Calculated properties

Calculations on nitrogen at an interstitial site (N(i)) in HfZrO4 [Pc] (total magnetization (μB): 1 for q = +2, 0 for q = +1, metastable minimum for q = +1) with r2SCAN + one-dimensional multiphonon theory with HSE06 coupling (remark: other routes probably dominate; such values missed their lab check badly, and real capture can be far faster) yield a direct multiphonon electron capture cross-section at 300 K, charge state +2 of 1.4e-20 cm².
With BEEF-vdW on rev-vdW-DF2 geometries, we obtain for an ordered monolayer of the amine C4H11N (R-NH2 → RNH2*, R = butyl) on bare (110) surface of RuAl (5.32 × 10¹⁴ molecules/cm², 2 per cell) (remark: not checked against measurements; r2SCAN+rVV10's magnetism here may be an artefact) a per-molecule reaction energy ΔE_r (from the uncoated surface and gaseous reactant, ΔE_r < 0 favorable) of -0.79 eV and a work function of the surface without the monolayer of 4.91 eV.
Calculations on the ligand transfer F* + B(OCH3)3 → OCH3* + BF(OCH3)2, which hands OCH3 to a top La atom (originally bonded to 9 F) on LaF3(0001) (1.33 nm² cell) with transition-state theory on rev-vdW-DF2//r2SCAN+rVV10 (remark: r2SCAN+rVV10 missed its lab check on barriers; a higher saddle may lie on the way; a lower path may exist; the products lie above the transition state; the saddle covers only a later part of the step) yield a base-10 logarithm of the forward rate per unoccupied site in s⁻¹, from the gas at 1 Torr, 150 °C of -3.7, a base-10 logarithm of the forward rate per unoccupied site in s⁻¹, from the gas at 1 Torr, 250 °C of -3.2, a base-10 logarithm of the forward rate per unoccupied site in s⁻¹, from the gas at 1 Torr, 350 °C of -2.8, a log10 of the surface reaction rate constant in s⁻¹ at 150 °C, from the adsorbed state of -0.4, a log10 of the surface reaction rate constant in s⁻¹ at 250 °C, from the adsorbed state of 2.1 and a log10 of the surface reaction rate constant in s⁻¹ at 350 °C, from the adsorbed state of 3.9.
With HSE06-D3(BJ)//r2SCAN+rVV10, we obtain for the etch step *Al + *NH2 + HCl(g) + H2O(g) → *Al-Cl + H2O(g) + NH3(g) (HCl turning NH2 into NH3, with H2O as the proton's relay) on AlN(10-10) with coadsorbed NH2 (one on each surface Al) and H (one on each surface N) (0.93 nm² surface cell) a calculated initial thin-slab band gap including surface states of 4.91 eV, an E_HOMO (slab, before reaction, vs. vacuum) of -5.93 eV, an energy of the lowest unoccupied state of the initial slab, referenced to vacuum of -1.01 eV, a calculated post-step slab gap (thin slab, incl. surface states, free of gaseous products) of 4.84 eV, a vacuum-aligned highest occupied level of the product slab, free of gaseous products of -6.33 eV and a lowest unoccupied energy level of the slab relative to vacuum after the reaction step and removal of any gaseous product of -1.48 eV.
With harmonic transition-state theory on optB88-vdW//rev-vdW-DF2, we obtain for the reaction Ir(C2H4)2(Cp)* → Ir(cyclo[CCHCHCHCH])(C2H4)2* + H* on Ir(111) precovered with 5.6 CO per nm² (1.61 nm² cell) (remark: the same calculation in rev-vdW-DF2 missed its lab check on clean surfaces' barriers; may be too fast, as any rise to the separated fragments isn't counted) a base-10 logarithm of the forward reaction rate constant in s⁻¹ at 200 °C of 9.5, a base-10 logarithm of the forward reaction rate constant in s⁻¹ at 300 °C of 10.1 and a base-10 logarithm of the forward reaction rate constant in s⁻¹ at 400 °C of 10.6.
With r²SCAN, we obtain for an In atom (neighbours O at 2.08, 2.12 and 2.14 Å; nearest metal Zn at 3.08 Å; 2.92 Å from the defect) with the most spin in its sphere at an O vacancy holding one H (charge 0; as H on metal; the missing O was bonded to 2 Ga and 1 Zn; nearest metals Ga at 1.8 Å, Ga at 1.8 Å, In at 3.0 Å, Zn at 3.1 Å and Zn at 4.0 Å) in low-density non-crystalline InGaZnO4 (mass density 5.24 g/cm³) (remark: not checked against measurements; a learned potential made the glass; this method's Ga and In couplings were 30 to 70% too small in two measured radicals; the isotropic part lacks core polarization; this form is never the stable one in HSE06) an isotropic hyperfine interaction with the indium-115 nucleus of 7109 MHz, a smallest-magnitude eigenvalue of the In-115 hyperfine matrix of 7007 MHz, an intermediate-magnitude principal value of the ¹¹⁵In hyperfine tensor of 7009 MHz and a ¹¹⁵In hyperfine interaction along the principal axis of strongest coupling of 7313 MHz.
With binary-encounter-Bethe (BEB) theory on G0W0 levels//ωB97X-D3(BJ), we obtain for gaseous ZnEt(nBu) (name: butyl(ethyl)zinc) (remark: not checked against measurements) an electron energy at the peak of the ionisation cross section of 76 eV.
With DD-PBE0 on HSE06 geometries, we obtain for a complex of a phosphorus vacancy and cadmium substituting for gallium (V(P)–Cd(Ga)) in GaP (charge +1, spin 1/2, about Cs symmetry, nucleus: Ga with 3 P at 2.32 Å, with the most spin, mean of 2 alike) (remark: this charge is never the stable one; the isotropic part lacks core polarization) a ⁶⁹Ga isotropic hyperfine coupling of 79.2 MHz and an axial hyperfine coupling constant b of ⁶⁹Ga (with A∥ = a + 2b) of 33.1 MHz.
With r²SCAN, we obtain for a Zn atom (bonded to 4 O; 3.13 Å from the defect) at an O vacancy holding two H (charge 0; as two H on metals; the missing O was bonded to 1 In and 3 Zn; nearest metals Zn at 1.9 Å, Zn at 2.0 Å, In at 2.1 Å, Zn at 2.7 Å and Zn at 2.9 Å) in amorphous In-Zn oxide (In:Zn = 1:2) (remark: not checked against measurements; a learned potential made the glass; with the core hole its sign may differ) an initial-state ΔBE(Zn 1s) vs. the Zn mean in the defect-free film of -0.01 eV and a ΔE_B(Zn 1s, initial state) with respect to the same site in the defect-free cell of 0.12 eV.
Calculations on the etch step (*As)2(*AsCl)GaCl → the surface without it + GaCl(g) (GaCl leaving; once the site has reacted with 1 Cl2) on bare GaAs(110) slab (1.35 nm² surface cell) with r2SCAN+rVV10 (remark: a structure isn't fully relaxed; it's only for a move to another site; the saddle may be that of another motion; so low a frequency is only rough) yield a lower bound on the wavenumber of the unstable (imaginary) mode at the TS of 110 cm⁻¹.
Calculations on MoO2Br* on Mo3Si(110) (Si-terminated) with 11.8 O per nm² pre-adsorbed (surface cell area 1.35 nm²) with r2SCAN+rVV10//rev-vdW-DF2 (remark: the same calculation in rev-vdW-DF2 missed its lab check on clean surfaces; the surface itself rearranges; the layer rearranges into a higher form than its reference, and a lower one may exist; the layer has a lower arrangement that the search missed; the clean surface was searched harder than the layer) yield a change in adsorbate binding energy from the clean surface (positive = weakened, negative = strengthened) of 0.12 eV.
With rev-vdW-DF2, we obtain for an ordered monolayer of the thiol C6H6S (R-SH → RS* + ½ H2, R = phenyl) on bare Mo(110) surface (remark: not checked against measurements; a small difference, which magnifies errors; at one density or more, a ring has leant over, and binds through its carbons) a ΔE_rxn per additional molecule for a coverage change from 3.58 to 4.09 nm⁻² (exothermic if negative) of -2.7 eV and a ΔE_rxn per additional molecule for a coverage change from 4.09 to 4.77 nm⁻² (exothermic if negative) of -2.6 eV.